We ran r²SCAN on an ordered alloy with P substituting for 1 of 4 As atoms in GaAs (space group F-43m, #216) (neutral Ga4As3P supercell, space group P-43m, (111)[11-2] shear, all other stress components relaxed) and found that its shear component of the Cauchy stress at an imposed shear strain of 42% is 6.70 GPa, its shear component of the Cauchy stress at an imposed shear strain of 45.5% is 6.58 GPa and its shear component of the Cauchy stress at an imposed shear strain of 49% is 6.35 GPa. When Zn and Si co-doped wurtzite Al0.75Sc0.25N (2.08% and 2.08% of cation sites, respectively) (single-domain, fully relaxed Al34Sc12SiZnN48 supercell, one special quasi-random structure) is calculated with r²SCAN (remark: not checked against measurements), the C11 is 329 GPa, the C12 is 144 GPa, the C13 is 126 GPa, the C33 is 257 GPa and the C44 is 103 GPa. We ran LAK on r²SCAN geometries on an In atom (bonded to 5 O at 2.08 to 2.43 Å) in In-Ga-Zn oxide (amorphous, 10:1:1 metal atomic ratio) (no defects, quench #3) (remark: such values missed their lab check, which had only other elements; a learned potential made the glass) and found that its quadrupole coupling constant C_Q of ¹¹⁵In is -229 MHz. We ran rev-vdW-DF2 with HSE06 band edges on Gd on Sn's site in rutile SnO2 (space group P42/mnm) (with the pure elements as reservoirs) (remark: the guest's 4f shell is frozen; not checked against measurements) and found that its formation energy (EF = Eg/2) is -1.84 eV and its q minimizing the formation energy E_f(q) at EF = Eg/2 above the VBM is -1 e. When a surface N atom (bonded to H and Si, and to Hf of the adsorbate; accepting an H bond from N; 0.1 Å above the adsorbate-free surface's top heavy atom) beside the adsorbed product of the step N-Hf(NMe2)3* + N2H4 → N-Hf(NMe2)2(NHNH2)* + HNMe2 (earlier: Hf(NMe2)4 binds at N-H and loses NMe2 as HNMe2) on NH2/NH-terminated β-Si3N4(0001) with 6.0 NH2 nm⁻² and 6.0 NH nm⁻² (surface coverage 0.67 nm⁻²) is calculated with HSE06 ΔSCF on r²SCAN+rVV10 geometries (remark: its lab check passed, but had no case like this; the product may have lower forms), the N 1s XPS peak position on a binding-energy scale zeroed at the adsorbate-free surface's vacuum level and calibrated with one measured line is 400.34 eV and the XPS chemical shift of N 1s from the substrate component is -0.10 eV. When the first transition state in the aqueous cleavage of the Si-N bond of Si(NH2)3-NHSiH3 (a cluster model of silicon nitride) by acetic acid (3 further explicit waters, etchant at 1 mol/L, associative path; at this point: Si-O forms and H transfer) is calculated with ωB97M-V/SMD//B3LYP-D4, the Wiberg bond index (WBI) for the Si-N bond to the departing group is 0.78, the intrinsic atomic orbital (IAO) charge on the Si center is 1.74 e, the intrinsic atomic orbital (IAO) charge of the departing nitrogen is -1.19 e and the WBI(Si–O, forming) is 0.18. When the reaction SiHCl3(g) → SiHCl2* + Cl* (dissociative adsorption) at the two atoms of one dimer (bare Si and bare Si) on Si(001)-(2×1) with spectator H adatoms and a single Ga atom in the closest equivalent top-layer site without a direct bond to the reaction site (no H on Ga, 2.36 nm² surface cell) is calculated with HSE06-D3(BJ)//r²SCAN+rVV10 (remark: r2SCAN+rVV10 missed its lab check on barriers), the Ea (relative to the adsorbed state) is 0.22 eV, the ΔETS with reactants at infinite separation as reference is -0.43 eV, the reverse barrier is 2.23 eV and the ΔE‡_overall, largest rise from any state to a subsequent one is 0.22 eV. When the aqueous reaction SiF(NH2)2(N(SiH3)2) + H3PO4 → SiF(NH2)2(OP(O)(OH)2) + SiH3(NHSiH3) (solutes in molecular (undissociated) form, 1 M in pure water, implicit solvation only) is calculated with ωB97M-V/SMD//B3LYP-D4 (remark: checked against only a few measurements), the free-energy change ΔG from reactants to products at 25 °C is -40.6 kJ/mol and the electronic reaction energy ΔE is -48.0 kJ/mol.